Computed values

| Compound | Space group | System | Method | Cleavage energy E_cl [J/m²] |
|---|---|---|---|---|
| molybdic anhydride-II | - | ultrathin sheet, 2 layers | rev-vdW-DF2 | 0.3 |
| WMoReS6 | Cm | ultrathin sheet, 2 layers | rev-vdW-DF2 | 0.4 |
| TiSeTe | P3m1 | ultrathin sheet, 1 layer | DFT (LDA) | 0.3 |
| Bi4O4Cl3Br | Amm2 | ultrathin sheet, 2 layers | optB88-vdW | 0.5 |
| Ge2Si | I4/mmm | sheet, 2 layers | DFT (LDA) | 0.9 |
| Sc2Ge2S5 | P-3m1 | sheet, 2 layers | rev-vdW-DF2 | 0.3 |
| SnGeSe2 | Pmc21 | ultrathin sheet, 2 layers | rVV10 | 0.6 |
| Sn3ZnO4 | Amm2 | ultrathin sheet, 2 layers | MACE-MPA-0+D3(BJ) (machine-learned potential) | 0.5 |